Simulation summary

bare Cu(111), reaction Ru(EtCp)(dmpd) → C14H19Ru* + H* (by C-H scission; Ru(EtCp)(dmpd) = (2,4-dimethylpentadienyl)(ethylcyclopentadienyl)ruthenium) at a full inhibitor layer of 3-hexyne (bound by hexyne → C6H9* + ½ H2; 2.7 per nm²), 1.48 nm² cell, gas at 10 Pa
functional: transition-state theory on rev-vdW-DF2//r2SCAN+rVV10
remark: not checked against measurements; an unconfirmed saddle; the inhibitors move aside, over an unknown barrier; with estimated vibrations
activation energy for reaction out of the adsorbed state from the Arrhenius equation at 250 °C: 1.71 eV
log10 of the rate constant from the adsorbed state in s⁻¹ at 250 °C: -2.4
log10 of the reaction probability at 250 °C: -16.9

amorphous SiO2 surface bearing 4.1 OH groups per nm², reaction O-[C3H9Si]* + Ni(dmap)2 → O-Ni(dmap)* + [C3H9Si]dmap (Ni(dmap)2 = bis(1-dimethylamino-2-propoxo)nickel) at a full inhibitor layer of (dimethylamino)trimethylsilane (bound by SiMe3(NMe2) + H* → SiC3H9* + C2H7N; 2.8 per nm²), lateral cell area 1.45 nm², under 10 Pa of gas
functional: transition-state theory on optB88-vdW//r2SCAN+rVV10
remark: not checked against measurements; a higher saddle may lie on the way; crowded by its periodic images; one patch of a glass that a learned potential made; the slab has a lower form; with estimated vibrations
activation energy for reaction out of the adsorbed state from the Arrhenius equation at 250 °C: 2.72 eV
log10 of the rate constant from the adsorbed state in s⁻¹ at 250 °C: -16.4

amorphous HfO2 with an OH density of 6.7 per nm², holding the product of O-H* + MoOF4 → O-MoOF3* + HF, reaction MoOF3* + H2 → MoHOF2* + HF, lateral cell area 1.19 nm², under 10 Pa of gas
functional: transition-state theory on ωB97M-V//r2SCAN+rVV10
remark: not checked against measurements; an unconfirmed saddle; one patch of a glass that a learned potential made; the precursor's own reaction is doubtful; with estimated vibrations
activation energy for reaction out of the adsorbed state from the Arrhenius equation at 250 °C: 1.23 eV
log10 of the rate constant from the adsorbed state in s⁻¹ at 250 °C: 0.1
log10(k_rev/s⁻¹) at 250 °C: 12.3
log10 of the reaction probability at 250 °C: -13.0

TiN(111) slab with NH groups filling all the positions that would continue the N sublattice, reaction MoF6 → MoF5* + F*, lateral cell area 0.93 nm², under 10 Pa of gas
functional: transition-state theory on optB88-vdW//r2SCAN+rVV10
remark: r2SCAN+rVV10 missed its lab check on sticking probabilities; a structure isn't fully relaxed; crowded by its periodic images; the adsorbed molecule is an ion
activation energy for reaction out of the adsorbed state from the Arrhenius equation at 250 °C: 1.18 eV
log10 of the rate constant from the adsorbed state in s⁻¹ at 250 °C: -1.7
log10 of the one-way (forward) rate per site in s⁻¹ at 250 °C, with no reverse reaction: -1.7

clean Ru(0001), reaction HfCp2Me2 → C12H15Hf* + H* (by C-H scission; HfCp2Me2 = bis(cyclopentadienyl)dimethylhafnium) at a full inhibitor layer of aniline (bound by aniline → C6H6N* + ½ H2; 1.9 per nm²), lateral cell area 1.57 nm², under 10 Pa of gas
functional: transition-state theory on optB88-vdW//r2SCAN+rVV10
remark: not checked against measurements; with estimated vibrations
activation energy for reaction out of the adsorbed state from the Arrhenius equation at 250 °C: 0.30 eV
log10 of the rate constant from the adsorbed state in s⁻¹ at 250 °C: 7.6
log10(k_rev/s⁻¹) at 250 °C: 5.5
log10 of the reaction probability at 250 °C: -2.2

clean W(110), reaction Ru(EtCp)2 → C14H17Ru* + H* (by C-H scission; Ru(EtCp)2 = bis(ethylcyclopentadienyl)ruthenium) at a full inhibitor layer of butanethiol (bound by BuSH → C4H9S* + ½ H2; 6.1 per nm²), lateral cell area 1.48 nm², under 10 Pa of gas
functional: transition-state theory on optB88-vdW//r2SCAN+rVV10
remark: not checked against measurements; from a constrained structure, not a true saddle; with estimated vibrations
activation energy for reaction out of the adsorbed state from the Arrhenius equation at 250 °C: 5.85 eV
log10 of the rate constant from the adsorbed state in s⁻¹ at 250 °C: -43.8
log10 of the reaction probability at 250 °C: -57.2